First-principles data

Ca6AlGa3As8 (P1, No. 1)
functional: hybrid DFT (HSE06)
remark: doubtful: it includes the strain energy of another functional's geometry
energy of mixing from Ca3Al2As4 and Ca3Ga2As4 in the C2/c structure: 0.020 meV/atom